La2AsSe (I41/amd) was studied in r2SCAN+SOC, where its density of states N(E) averaged over approximately EF ± 0.4 eV equals 0.416 states/eV per atom. P substituting for C in W2C (Pbcn) (12.5% P) was studied in r2SCAN, where its a equals 4.754 angstrom, its unit-cell parameter b equals 6.123 angstrom, its c-axis lattice parameter equals 5.321 angstrom, its ⟨dNN⟩ (dopant site, 6-fold coordination) equals 2.308 angstrom and its lattice volume change on a per-atom basis equals 3.729 %. Within PBEsol, Rh3Cu3S8 (R-3m) is found to have a density of states N(E) averaged over approximately EF ± 0.4 eV of 0.634 states/eV per atom. Within HLE17, the (100) MnFeHfSi2 surface (I-4m2) (film 3.7 angstroms in thickness) is found to have a net magnetic moment μ of 0.9 μ_B/atom. Substitutional ruthenium on the vanadium site in pseudolyonsite (copper(II) orthovanadate) (1 out of 4) was studied in PBEsol+DMFT (remark: not the ground state), where its largest local d moment surviving at long times in the paramagnet equals 0.858 μB and its max. instantaneous d moment equals 1.518 μB. Ru substituting for Ti in Ti2C (I41/amd) (1 in 16) was studied in optB88-vdW, where its density of states N(E) averaged over approximately EF ± 0.4 eV equals 0.692 states/eV per atom. The neutral helium interstitial in LaAgOSe (P4/nmm) (32-atom host supercell) was studied in HSE06, where its computed maximum bandgap in the neighbourhood of the Fermi energy equals 2.300 eV and its computed ε(lowest unoccupied) − ε(highest occupied) equals 2.300 eV. PdPtCuAl (Fmmm) was studied in r2SCAN+SOC, where its density of states N(E) averaged over approximately EF ± 0.4 eV equals 0.252 states/eV per atom. Within SevenNet-l3i5 (machine-learned potential), substitutional sulfur on the selenium site in GeSe2 (germanium(IV) selenide) (I-42d) (1 out of 32) is found to have a substitution energy E_sub of -0.1 eV. Within evGW@r2SCAN, Sc3Ga4AlAs8 (Pm) is found to have a computed bandgap of 1.6 eV. Measurements on undoped ZnTa2O6 (Pbcn) find a band gap of 4.36 eV. C substituting for O (site 1 of 2) in ZnTa2O6 (P42/mnm) (8.33% C) was studied in DD-r2SCANH, where its computed maximum bandgap in the neighbourhood of the Fermi energy equals 2.501 eV, its computed ε(lowest unoccupied) − ε(highest occupied) equals 2.501 eV, its total magnetic moment per cell equals 2 μB and its maximum atom-resolved spin moment equals 1.076 μB. Within PBEsol, a neutral missing oxygen atom (site 6 of 6) in RbMnO2 (P-1) (vs. pure elements, 24 atoms/cell) (remark: not the ground state; doubtful: the run may have ended in a false, metastable or unconverged electronic or spin state) is found to have a formation energy E_f of 4.1 eV. Within vdW-DF3-opt1, substitutional copper on the niobium site in NbS (niobium(II) sulfide) (P3m1) (1 out of 18) is found to have a density of states N(E) averaged over approximately EF ± 0.4 eV of 0.576 states/eV per atom. Substitutional rhenium on the cadmium site in stannite-type Cu2CdGeTe4 (1 out of 4) was studied in r2SCAN+D3(BJ)-ATM, where its substitution energy E_sub equals 3.4 eV. SnGeTe3 (P-31m) was studied in BEEF-vdW, where its wavenumber of the lowest-lying optical phonon at the Brillouin zone centre (negative if imaginary) equals 20.65 1/cm. Within rMS-RPBEl, substitutional gallium on the thallium site in AgCuTl2Cl6 (I4/mmm) (1 out of 8) (remark: doubtful: it includes the strain energy of another functional's geometry) is found to have a substitution energy E_sub of 1.1 eV. Within PET-MAD-S 1.6 (machine-learned potential), a neutral missing silicon atom (site 1 of 4) in ordered Hf0.5Ti0.5Si2 (Pmma) (vs. pure elements, 48 atoms/cell) is found to have a formation energy E_f of 0.5 eV. A slab cut parallel to the (100) plane of LaIrSn3 (≈10-Å-thick layer with the outermost Sn substituted by Al, indices in the ordered crystal's lattice basis) was studied in HSE06, where its density of states N(E) averaged over approximately EF ± 0.2 eV equals 0.416 states/eV per atom. A free-standing 2D crystal of PbAt2 (R-3m) (thickness of 2 layers) was studied in LAK, where its computed direct gap Eg,dir equals 2.226 eV. Within r2SCAN, a neutral missing strontium atom in Sr2MgIr4Sb3 (P-4m2) (30-atom host supercell) is found to have an average outward displacement of the defect's nearest neighbors of -0.019 angstrom and a greatest distance moved by any host atom of 0.118 angstrom. Within r2SCAN+rVV10, the (110) Sc2ZrCo3 surface (P4/mmm) (film 8.8 angstroms in thickness) is found to have a density of states N(E) averaged over approximately EF ± 0.2 eV of 0.601 states/eV per atom, a spin polarization near EF of -3.62 % and a maximum atom-resolved spin moment of 1.430 μB. A free-standing 2D crystal of InSbSe3 was studied in PBEsol, where its EA equals 4.9 eV. Within HSEsol, HfZrTi2As2 (Cmcm) is found to have a density of states N(E) averaged over approximately EF ± 0.4 eV of 0.406 states/eV per atom. Within r2SCAN, a neutral missing phosphorus atom in La2RuIrP2O2 (P-4m2) (32-atom host supercell) is found to have an average outward displacement of the defect's nearest neighbors of 0.046 angstrom and a greatest distance moved by any host atom of 0.064 angstrom.